- Cd3Be3SSe5 (space group P3m1), -4.5% biaxial strain in the (0001) plane, other dimensions held: DFT (PBE) average distance from each atom to its closest neighbor 2.295 Å, minimum distance from Se to its nearest neighbors 2.169 Å, longest Se bond length in the first coordination shell 2.580 Å
- Au2Te2S, sheet: DFT (PBE) average distance from each atom to its closest neighbor 2.730 Å, out-of-plane distance between the outermost atoms 6.367 Å, unit cell dimension a 3.846 Å, average distance from the Au site to its 6 nearest neighbors 2.732 Å